r2SCAN meta-GGA predicts that the dysprosium nickel silicide DyNi4Si [Cmmm] has a formation enthalpy of -0.6 eV per atom.
r2SCAN meta-GGA gives AgMg2F5 [Cmcm] a formation enthalpy of -3.1 eV per atom.
r2SCAN+rVV10 gives Ag2HgGeSeS3 [Cm] a formation enthalpy of -0.3 eV per atom.
r2SCAN meta-GGA predicts that scheelite-type BaWO4 [I41/a] has a formation enthalpy of -2.9 eV per atom. Experimentally, BaWO4 (I41/a) has a formation enthalpy of -2.947 eV/atom (298 K).